Simulation summary

Q: What does v2-sregTM give for Sn substituting for Al in WFe4Al (F-43m) (1 in 4)?
A: The DOS within ~0.4 eV of EF is 0.838 states/eV per atom, the spin polarization near the Fermi level is -6.48 %, the total spin magnetic moment of the cell is 25.93 Bohr magnetons and the largest local spin magnetic moment μ_spin is 1.827 Bohr magnetons.

Q: What does DFT-LDA give for As at the Si position in La₃FeAl₃Si₂ (P31m, trigonal) (1 in 6)?
A: The DOS within ~0.4 eV of EF is 0.546 states/eV per atom.

Task: estimate the r2SCAN meta-GGA result for ScAgGa (P-6m2, hexagonal).
Answer: DOS within ~0.4 eV of EF 0.562 states/eV per atom

Q: What does DFT-LDA give for L12 VCo₃?
A: The DOS within ~0.4 eV of EF is 0.971 states/eV per atom.

Task: estimate the HSE06 hybrid DFT result for Sn at the In position in Pd₈In₂Bi (Cmmm, orthorhombic) (1 in 6).
Answer: DOS within ~0.4 eV of EF 0.203 states/eV per atom

Q: What does GGA-PBEsol give for a neutral Ca vacancy in Ca₂Pt₄GaSn₃ (P-4m2, tetragonal) (30-atom cell)?
A: The DOS within ~0.4 eV of EF is 0.514 states/eV per atom.

Q: What does OFR2 give for Na at the Ni position in dinickel boride (I4/mcm, tetragonal) (1 in 16)?
A: The DOS within ~0.4 eV of EF is 0.607 states/eV per atom.

Q: What does HSE06 hybrid DFT give for Br at the Te position (site 1 of 2) in Y₆PtTe₃S₂ (C2/m, monoclinic) (1 in 12)?
A: The DOS within ~0.4 eV of EF is 0.321 states/eV per atom.